Computed values

Formula & System & Functional & Remark & avg. bond length (stretching bonds) [Å] \\
\hline
OH-terminated α-cristobalite SiO2(101) with 4.9 single Si-OH groups per nm² & band of the O-H stretch of weakly hydrogen-bonded OH bonded to Si (the lower in wavenumber of 2 such; one mode per cell) at the reacting site after the step O-Ru(C5H5)* + H2O + H2O → O-Ru(OH)* + CpH + H2O (earlier: RuCp2 binds at O-H and loses Cp as CpH), cell area 1.6 nm² & rev-vdW-DF2 & the product may have lower forms & 0.980 \\